First-principles data

DFT-PBE run on Sc3InAl2N6 (space group P4mm, #99), +1.6% biaxial strain in the (001) plane, other dimensions held finished: calculated Eg = 0.52 eV
LAK run on SrMgCuSb2 (space group P3m1) finished: calculated Eg = 0.00 eV
HSE06@PBE run on WMoO6 (space group Imma, #74), at 2 GPa finished: calculated Eg = 1.80 eV
DFT-PBEsol run on 4H-SiC (space group P63mc) finished: calculated Eg = 2.12 eV; vs observed: band gap 3.26 eV (4H, below 5 K)